DFT results

| formula | space group | functional | result |
|---|---|---|---|
| YPrNBr₃ | C2/m, monoclinic | r²SCAN+rVV10 shifted to the HSE06 gap | refractive index at long wavelengths 2.07; electronic permittivity 4.27; refractive index at 589 nm 2.13; birefringence at long wavelengths 0.061; birefringence at 589 nm 0.073; Abbe number 21 |
| C₁₀H₂₈ClN₅O₁₁S | C2, monoclinic | r²SCAN+rVV10 shifted to the HSE06 gap | refractive index at long wavelengths 1.58; electronic permittivity 2.50; refractive index at 589 nm 1.59; birefringence at long wavelengths 0.089; birefringence at 589 nm 0.095; Abbe number 66 |
| NaGeSbO₅ | C2/c, monoclinic | r²SCAN shifted to the HSE06 gap | refractive index at long wavelengths 1.77; electronic permittivity 3.13; refractive index at 589 nm 1.80; birefringence at long wavelengths 0.019; birefringence at 589 nm 0.020; Abbe number 41 |
| NdNaS₂ | R-3m, rhombohedral | r²SCAN shifted to the HSE06 gap | refractive index at long wavelengths 2.23; electronic permittivity 4.99; refractive index at 589 nm 2.35; birefringence at long wavelengths 0.121; birefringence at 589 nm 0.148; Abbe number 14 |
| NpPbTlCl₆ | P-31c, trigonal | r²SCAN+rVV10 shifted to the HSE06 gap | refractive index at long wavelengths 1.80; electronic permittivity 3.26; refractive index at 589 nm 1.84; birefringence at long wavelengths 0.066; birefringence at 589 nm 0.074; Abbe number 32 |
| FeLiRb₂F₆ | Fm-3m, cubic | r²SCAN+U shifted to the HSE06 gap | refractive index at long wavelengths 1.52; electronic permittivity 2.30; refractive index at 589 nm 1.53; Abbe number 60; onset of direct absorption at 1 per μm 6.07 eV; theoretical onset above band gap 0.92 eV |
| KH₃FPO₄ | P2₁/c, monoclinic | r²SCAN shifted to the HSE06 gap | refractive index at long wavelengths 1.46; electronic permittivity 2.14; refractive index at 589 nm 1.47; birefringence at long wavelengths 0.067; birefringence at 589 nm 0.068; Abbe number 93 |
| C6H4N2O4 | P21/c | r²SCAN+rVV10 shifted to the HSE06 gap | refractive index at long wavelengths 1.86; electronic permittivity 3.48; refractive index at 589 nm 1.95; birefringence at long wavelengths 0.306; birefringence at 589 nm 0.318; Abbe number 13 |
| KTlAgF6 | C2 | r²SCAN shifted to the HSE06 gap | refractive index at long wavelengths 1.53; electronic permittivity 2.33; refractive index at 589 nm 1.55; birefringence at long wavelengths 0.130; birefringence at 589 nm 0.150; Abbe number 28 |
| CdGeI₄ | C2/m, monoclinic | r²SCAN+rVV10 shifted to the HSE06 gap | refractive index at long wavelengths 2.52; electronic permittivity 6.33; refractive index at 589 nm 2.73; birefringence at long wavelengths 0.083; birefringence at 589 nm 0.126; Abbe number 8.7 |
| SrICl | P2₁/m, monoclinic | r²SCAN shifted to the HSE06 gap+SOC | refractive index at long wavelengths 1.81; electronic permittivity 3.28; refractive index at 589 nm 1.85; birefringence at long wavelengths 0.033; birefringence at 589 nm 0.040; Abbe number 29 |
| Tl2PbIn2Br6 | C2/m | r²SCAN+rVV10 shifted to the HSE06 gap | refractive index at long wavelengths 2.25; electronic permittivity 5.05; refractive index at 589 nm 2.43; birefringence at long wavelengths 0.060; birefringence at 589 nm 0.094; onset of direct absorption at 1 per μm 2.59 eV |
| Ti₂ZrMg₃N₆ | C2/m, monoclinic | r²SCAN shifted to the HSE06 gap | refractive index at long wavelengths 2.89; electronic permittivity 8.32; refractive index at 589 nm 3.22; birefringence at long wavelengths 0.333; birefringence at 589 nm 0.466; onset of direct absorption at 1 per μm 2.74 eV |
| ordered NpOBr₀.₅Cl₀.₅ | P4mm, tetragonal | r²SCAN shifted to the HSE06 gap | refractive index at long wavelengths 2.18; electronic permittivity 4.75; refractive index at 589 nm 2.29; birefringence at long wavelengths 0.103; birefringence at 589 nm 0.146; onset of direct absorption at 1 per μm 2.76 eV |
| NiTe₆O₁₃ | R-3, rhombohedral | r²SCAN+U shifted to the HSE06 gap | refractive index at long wavelengths 2.20; electronic permittivity 4.85; refractive index at 589 nm 2.28; birefringence at long wavelengths 0.076; birefringence at 589 nm 0.094; Abbe number 21 |
| C2H2Cu3I2N3 | P2/c | r²SCAN+rVV10 shifted to the HSE06 gap | refractive index at long wavelengths 2.09; electronic permittivity 4.36; refractive index at 589 nm 2.17; birefringence at long wavelengths 0.125; birefringence at 589 nm 0.137; Abbe number 19 |
| MgCoCl4·8H2O | P-1 | r²SCAN+U+rVV10 shifted to the HSE06 gap | refractive index at long wavelengths 1.59; electronic permittivity 2.53; refractive index at 589 nm 1.61; birefringence at long wavelengths 0.051; birefringence at 589 nm 0.053; Abbe number 54 |
| IrCa₃NaO₆ | R-3c, rhombohedral | r²SCAN shifted to the HSE06 gap | refractive index at long wavelengths 2.55; electronic permittivity 6.52; refractive index at 589 nm 1.61; birefringence at long wavelengths 0.393; birefringence at 589 nm 1.604; onset of direct absorption at 1 per μm 1.42 eV |
| (H₃O)NO₃·2H₂O | P2₁2₁2₁, orthorhombic | r²SCAN+rVV10 shifted to the HSE06 gap | refractive index at long wavelengths 1.54; electronic permittivity 2.36; refractive index at 589 nm 1.55; birefringence at long wavelengths 0.162; birefringence at 589 nm 0.172; Abbe number 53 |
| MgCuBr₄ | C2/m, monoclinic | r²SCAN+rVV10 shifted to the HSE06 gap | refractive index at long wavelengths 2.19; electronic permittivity 4.80; refractive index at 589 nm 2.13; birefringence at long wavelengths 0.117; birefringence at 589 nm 1.258; onset of direct absorption at 1 per μm 1.65 eV |
| Be₂BiCsCl₈ | R-3, rhombohedral | r²SCAN shifted to the HSE06 gap+SOC | refractive index at long wavelengths 1.90; electronic permittivity 3.61; refractive index at 589 nm 1.97; birefringence at long wavelengths 0.018; birefringence at 589 nm 0.026; Abbe number 15 |
| MoTl₂Br₄Cl₂ | C2/m, monoclinic | r²SCAN+U+rVV10 shifted to the HSE06 gap | refractive index at long wavelengths 2.30; electronic permittivity 5.30; refractive index at 589 nm 2.44; birefringence at long wavelengths 0.202; birefringence at 589 nm 0.329; onset of direct absorption at 1 per μm 1.76 eV |
| PtHI | Ama2, orthorhombic | r²SCAN+rVV10 shifted to the HSE06 gap | refractive index at long wavelengths 2.85; electronic permittivity 8.11; refractive index at 589 nm 3.39; birefringence at long wavelengths 1.101; birefringence at 589 nm 1.803; onset of direct absorption at 1 per μm 2.33 eV |
| BaSr2Np3N8 | R3m | r²SCAN shifted to the HSE06 gap | refractive index at long wavelengths 2.72; electronic permittivity 7.39; refractive index at 589 nm 3.13; birefringence at long wavelengths 0.518; birefringence at 589 nm 0.861; onset of direct absorption at 1 per μm 2.14 eV |